Simulation summary

## hexagonal LiO3Pa (P63/mmc)
r2SCAN results
ΔE_f: -3.37 eV atom⁻¹

## Pt5P2 (C2/c)
PBE results
ΔE_f: -0.23 eV atom⁻¹